DFT results

formula & space group & system & method & remark & result \\
\hline
diamond cubic Si & - & vanadium interstitial defect, charge +2, spin 3/2, about Td symmetry, nucleus: Si with 4 Si at 2.36 to 2.42 Å and 1 V at 2.76 Å, 2.76 Å from the atom with the most spin, mean of 6 alike & PBEsol on HSE06 geometries & the isotropic part lacks core polarization & A$_{iso}$(²⁹Si) -0.60 MHz; b(²⁹Si) (A∥ = a + 2b) -3.16 MHz \\
amorphous In-Ga-Zn-O (In:Ga:Zn = 4:2:3) & - & Ga atom (bonded to 4 O; 3.57 Å from the defect) at an O vacancy (charge +2; the missing O was bonded to 1 Ga and 2 Zn; nearest metals Zn at 2.0 Å, Ga at 2.1 Å, Zn at 2.3 Å, In at 3.5 Å and Ga at 3.6 Å) & DFT-r2SCAN & such values missed their lab check; a learned potential made the glass & ⁷¹Ga QCC (C_Q) 19.3 MHz; asymmetry parameter η of the electric field gradient tensor 0.77 \\
low-cristobalite SiO$_2$(101) with 4.9 single silanol groups per square nanometre & - & reaction O-H* + SiH3(NiPr2) → O-SiH3* + HNiPr2 (first ligand exchange), 1.63 nm² cell & r2SCAN+rVV10 & - & d(H–N) at the TS (bond formed) 1.05 Å; d(Si–O) at the TS (bond formed) 2.42 Å; TS bond length of the O–H bond that is cleaved 1.73 Å; TS bond length of the Si–N bond that is cleaved 1.87 Å; lower bound on the size of the imaginary frequency along the reaction coordinate at the TS 105 cm-1 \\
zincite (ZnO) & - & O vacancy next to a Li substitutional on Zn, charge -1, atom: O with 1 Li at 1.90 Å and 3 Zn at 1.93 to 1.94 Å, 1.9 Å from the defect & HSE06 ΔSCF on r2SCAN geometries & such values missed their lab check & E$_B$(O 1s) − E$_B$(O 1s, perfect crystal) -0.92 eV \\
one Li atom on free-standing monolayer 1H-MoTe2 with one Mo vacancy & - & - & RPBE on r2SCAN+rVV10 geometries & not checked against measurements; assumes that the spin changes freely; leaving the opening costs more & through-plane migration barrier across the sheet from the deepest site 1.16 eV \\
Si–H cleavage reaction of Si(OH)F$_2$-H with OH⁻ in water & - & 3 further explicit waters, etchant at 1 mol/L, associative path & ωB97M-V/SMD//B3LYP-D4 & this method missed its lab check & ΔE$_{el}$(separated reactants → reactant complex) -102.5 kJ/mol; relative electronic energy of TS1 (Si–O formation and 2 H transfers, separated reactants taken as zero) -53.8 kJ/mol; electronic energy ΔE of the first intermediate (an adduct) with the separated reactants as zero -134.8 kJ/mol; electronic energy ΔE of the second TS (rupture of the Si–H bond) measured from the separated reactants -37.4 kJ/mol; E$_{el}$(INT2, bond cleaved, new group on the center) − E$_{el}$(separated reactants) -50.4 kJ/mol; E(TS3) − E(separated reactants) for the step with 2 H transfers -32.9 kJ/mol \\
pair of neutral Fe and I atoms in vacuum & - & lowest electronic state found & scalar-relativistic r2SCAN & - & energy spacing of the two most stable electronic configurations identified at an interatomic distance of 0.35 Å 0.34 eV; energy spacing of the two most stable electronic configurations identified at an interatomic distance of 0.5 Å 0.15 eV; energy spacing of the two most stable electronic configurations identified at an interatomic distance of 0.6 Å 0.25 eV; energy spacing of the two most stable electronic configurations identified at an interatomic distance of 1 Å 0.28 eV; energy spacing of the two most stable electronic configurations identified at an interatomic distance of 1.2 Å 0.27 eV; energy spacing of the two most stable electronic configurations identified at an interatomic distance of 1.3 Å 0.62 eV \\
bare (111)-oriented iridium surface & - & surface Ir atom (bonded to H and 9 Ir; level with the adsorbate-free surface's top heavy atom; one of 5 alike) beside reacted H2Se (split into Se (on Ir) and 2 × H (on Ir)), coverage 0.98 per nm² & PBEsol ΔSCF on r2SCAN+rVV10 geometries & its lab check passed, but had no case like this; other products may be lower & Ir 4f7/2 binding energy (referenced to the Fermi level, calibrated to one measured line) 60.37 eV; Ir 4f7/2 CLS relative to the substrate component -0.44 eV \\
acid hydrolysis of the Si–N bond in the silicon nitride cluster model Si(OH)$_3$-NH$_2$ by H$_3$O⁺ in aqueous solution & - & no further explicit waters, etchant at 1 mol/L, associative path & r2SCAN-D4/SMD//B3LYP-D4 & this method missed its lab check; with so few waters the separated reactants lie too high, so the etchant seems too reactive & free energy of the pre-reaction complex with respect to the isolated reactants at 25 °C -72.5 kJ/mol; ΔG‡(TS1) vs. separated reactants (Si–O formation, 25 °C) -66.3 kJ/mol; ΔG$_{IM}$ relative to the sum of the isolated reactants (adduct intermediate, T = 25 °C) -68.0 kJ/mol; free-energy change from the separated reactants to the second transition state (Si–N bond scission accompanied by hydrogen transfer) at 25 °C 0.7 kJ/mol; G(product complex) − G(separated reactants) at 25 °C -141.6 kJ/mol \\
the reaction cyclo[C(CHCH)CHCHCHCHCH]* + O* → cyclo[C(CHC)CHCHCHCHCH]* + OH* on Ru(0001) & - & - & r2SCAN+rVV10//rev-vdW-DF2 & not checked against measurements & surface reaction energy ΔE, each adsorbate in its own cell 0.50 eV \\
α-Al$_2$O$_3$ & R$\bar{3}$c & Al vacancy, charge +1, spin 1, about C1 symmetry, nucleus: Al with 6 O at 1.81 to 2.00 Å, 1.93 Å from the atom with the most spin & PBEsol on HSE06 geometries & the state is in doubt; the isotropic part lacks core polarization & ²⁷Al isotropic hyperfine coupling constant -8.18 MHz; axial part b of the aluminum-27 hyperfine interaction (A∥ = A$_{iso}$ + 2b) 0.39 MHz \\
bare W(110) & - & tetrakis(tert-butoxo)hafnium adsorbed on a full inhibitor layer of butanal (bound by butanal → C4H7O* + ½ H2; 4.0 per nm²), less one molecule per cell,, 1.48 nm² cell, gas at 10 Pa & transition-state theory on optB88-vdW//r2SCAN+rVV10 & not checked against measurements; with estimated vibrations & base-10 logarithm of the equilibrium fractional coverage of the intact adsorbate at 250 °C, without reactions -4.0 \\
InAs (F-43m) with 6.25% of the In atoms replaced by Ge (1.1×10²¹ cm⁻³) & - & periodic array of neutral dopants, at the undoped r2SCAN+rVV10 lattice, no spin-orbit coupling & DFT-r2SCAN & not checked against measurements; the sampled k-points may miss some valleys & height of the Fermi level above the conduction band bottom in the undoped crystal with the same free-electron density and a uniform neutralising background 1.451 eV \\
PtSi & Pnma & self-supporting film (orientation (100), thickness 1.12 nm), 16 atomic layers, both faces Si-terminated and cut 0.96 Å above the next Pt layer & RPBE on rescaled r2SCAN geometries & not checked against measurements & E − E$_{bulk}$ per atom at 0 K 0.215 eV/atom; excess energy per unit nominal surface area at 0 K 1.26 J m-2 \\
aqueous-phase attack of the HF$_2$⁻ ion that cleaves the Si–N bond of Si(NH$_2$)$_2$F-NHSiH$_3$ (a cluster representing silicon nitride) & - & 2 further explicit waters, etchant at 1 mol/L, associative path & r2SCAN-D4/SMD//B3LYP-D4 & this method missed its lab check & free energy of the pre-reaction complex with respect to the isolated reactants at 25 °C 17.4 kJ/mol; ΔG‡(TS1) vs. separated reactants (Si–F formation, 25 °C) 43.9 kJ/mol; relative free energy ΔG of the adduct IM1 at 25 °C (separated reactants taken as zero) 0.6 kJ/mol; free energy of the second transition state (2 hydrogen transfers) with respect to the isolated reactants at 25 °C -1.7 kJ/mol; Gibbs free energy change from the separated reactants to the second intermediate, an adduct, at 25 °C -35.7 kJ/mol; Gibbs free energy of TS3 (Si-F bond formation) relative to the separated reactants at 25 °C 22.3 kJ/mol \\
(10$\bar{1}$0) surface of AlN with one NH$_2$ group bound to each outermost aluminum atom and one hydrogen atom to each outermost nitrogen atom & - & C atom (in C4H10AlO; bonded to 3 H and C; one of 2 alike) of the adsorbed product of the step N-H* + AlMe2(OiPr) → N-AlMe(OiPr)* + CH4, coverage 1.08 per nm² & r2SCAN ΔSCF on r2SCAN+rVV10 geometries & its lab check passed, but had no case like this; the product may have lower forms & C 1s core-electron binding energy (CEBE) from the adsorbate-free substrate's vacuum level on a scale anchored to one measured line 289.26 eV \\
amorphous HfO$_2$ with 6.7 OH per 100 Å² of surface & - & reaction [C6H5N]H* + Hf(NEtMe)4 → [C6H5N]Hf(NEtMe)3* + HNEtMe (Hf(NEtMe)4 = tetrakis(ethylmethylamido)hafnium) at a full inhibitor layer of aniline (bound by aniline + OH* → C6H6N* + H2O; 4.2 per nm²), less one molecule per cell,, 1.19 nm² cell, gas at 10 Pa & transition-state theory on optB88-vdW//r2SCAN+rVV10 & not checked against measurements; one patch of a glass that a learned potential made; with estimated vibrations & log10 of the backward rate constant (s⁻¹) at 250 °C 13.0; E$_A$ (Arrhenius) for volatile product desorption at 250 °C 0.19 eV; base-10 logarithm of the product desorption rate constant in s⁻¹ at 250 °C 11.1; log10 of the probability of reaction per gas-surface collision at 250 °C -7.1 \\
Co & P63/mmc & N trapped at a vacancy, ferromagnetic, N next to 5 Co, including the vacancy's formation, N taken from N2 gas & r2SCAN on rescaled RPBE geometries & not checked against measurements; this functional tends to overestimate metals' moments & E$_{sol}$ (no ZPE) 2.04 eV; solution energy including RPBE zero-point energy 2.06 eV \\
atomic Cl adsorbed on Rh(111) precovered with 4.0 Cl per nm² & - & 1.01 nm² cell & rev-vdW-DF2 & - & d(Cl_ads–Rh_surf), shortest 2.40 Å \\
wurtzite GaN with Gd on 33.3% of the cation sites & - & (0001) film at +3% biaxial strain, one quasi-random Ga32Gd16N48 cell & DFT (LDA) & not checked against measurements & thickness-mode electromechanical coupling coefficient kt² 13.0 % \\
ZB GaAs & - & Zn substitutional on Ga, charge -1 & DFT-PBEsol & - & onsite force constant Φ$_{ii}$ of the zinc atom along any direction 7.1 eV/Å² \\
pair of neutral O and Ru atoms in vacuum & - & lowest electronic state found, head-on collision, by centre-of-mass energy & scalar-relativistic PBE0 & not checked against measurements & r$_{min}$(E = 1 eV) 1.309 Å; r$_{min}$(E = 3 eV) 1.264 Å; r$_{min}$(E = 10 eV) 1.159 Å; r$_{min}$(E = 30 eV) 1.013 Å; r$_{min}$(E = 100 eV) 0.819 Å; r$_{min}$(E = 300 eV) 0.641 Å \\
Al$_2$Cu & I4/mcm & randomly located copper vacancy defects (V_Cu), 2.9 per 100 lattice sites, or 9% of the Cu sites, atoms at rest, averaged over directions & r2SCAN + Kubo-Greenwood on PBEsol geometries & not checked against measurements; the extrapolation to zero broadening is over 20% unsure & residual (zero-temperature) resistivity 5.7 μΩ-cm; specific residual resistivity of the defects ρ$_0$/c 2.0 μΩ cm per % of sites \\
first intermediate in the aqueous cleavage of the Si-N bond of Si(OSiH3)3-NHSiH3 (a cluster model of silicon oxynitride) by HF2⁻ & - & 3 further explicit waters, etchant at 1 mol/L, associative path; at this point: adduct & ωB97M-V/SMD//B3LYP-D4 & - & Wiberg bond order (WBO) of the silicon–nitrogen bond to the leaving group 0.72; IAO charge on the central Si atom 1.84 e; leaving-nitrogen IAO charge -1.16 e; Wiberg bond index of the newly formed Si–F bond 0.45 \\
Mo (110), bare & - & reaction MoO2Cl2 → MoOCl2* + O* at a full inhibitor layer of hexanethiol (bound by HexSH → C6H13* + S* + ½ H2; 2.6 per nm²), 1.54 nm² cell, gas at 10 Pa & transition-state theory on rev-vdW-DF2//r2SCAN+rVV10 & not checked against measurements; from a constrained structure, not a true saddle; other bonds change too; the inhibitors move aside, over an unknown barrier; the product can fall back, so it assumes a further step that takes 1 s; with estimated vibrations & log10 of the net turnover frequency in s⁻¹ at 250 °C, neglecting competing reactions 1.6; log10 of the net turnover frequency in s⁻¹ at 400 °C, neglecting competing reactions 1.2; log10 of the net turnover frequency in s⁻¹ at 550 °C, neglecting competing reactions -0.7 \\
β-Si3N4 & P63/m & C on Si's site next to interstitial H, net spin 1 μB at charge 0 and 0 μB at charge -1, in a metastable form at charge 0 & DFT-HSE06 & it has rearranged away from the named sites; one charge is never the lowest (negative U) & mass-weighted displacement ΔQ between charge states 0 and -1 1.04 amu^½ Å; largest atom displacement on changing charge state, 0/-1 0.11 Å \\
gas-phase release of a singly charged chlorine cation from CoCl(NH$_2$)⁺ to form Co(NH$_2$) & - & - & ωB97M-V//ωB97X-D3(BJ) & not checked against measurements; a ground state's spin is unsure; spin-contaminated & 0 K dissociation energy 8.16 eV \\
amorphous phase of InGaZnO$_4$ (270 K/ps quench) & - & Zn atom (bonded to 4 O; 3.74 Å from the defect) at an O vacancy (charge 0; the missing O was bonded to 2 In and 1 Ga; nearest metals In at 1.0 Å, In at 2.2 Å, Ga at 2.9 Å, Ga at 3.4 Å and Zn at 3.7 Å) & DFT-r2SCAN & such values missed their lab check; a learned potential made the glass; the structure isn't a minimum in HSE06 & nuclear quadrupole coupling constant C_Q of ⁶⁷Zn 15.7 MHz; asymmetry parameter η of the electric field gradient tensor 0.43 \\
Sc+Nb co-substituted Hf$_{0.5}$Zr$_{0.5}$O$_2$ with the tetragonal P42/nmc structure (cation-site fractions: 12.5% Sc, 12.5% Nb) & - & stress-free, one quasi-random Hf12Zr12Sc4Nb4O64 cell & DFT (LDA) & the same calculation in r2SCAN+rVV10 missed its lab check & energy above the polar orthorhombic phase (Pca2_1) 30.5 meV per formula unit \\
gas-phase reaction GaMe2(NEtMe) → GaHMe2 + MeN=CHMe & - & - & transition-state theory on PBE0-D3(BJ) & not checked against measurements & common logarithm of the unimolecular rate coefficient in the high-pressure limit (s⁻¹), 200 °C -3.8; common logarithm of the unimolecular rate coefficient in the high-pressure limit (s⁻¹), 300 °C -0.8; common logarithm of the unimolecular rate coefficient in the high-pressure limit (s⁻¹), 400 °C 1.3 \\
gaseous FeCpCl⁺ & - & quartet, cation of: chloro(cyclopentadienyl)iron & r2SCAN-D4//ωB97X-D3(BJ) & a ground state's spin is unsure & quartet-to-sextet electronic energy change 0.02 eV; doublet–quartet electronic energy gap (E$_D$ − E$_Q$) 0.21 eV \\
protolysis reaction TaCl$_5$(g) + CH$_3$CH(CH$_3$)OH(g) → Ta(CH$_3$CH(CH$_3$)O)Cl$_4$(g) + HCl(g) & - & - & ωB97X-D3(BJ) & - & entropy change of the reaction at 298 K and 1 bar -14.9 J/(mol K); ZPE contribution to the enthalpy of reaction -10.9 kJ/mol \\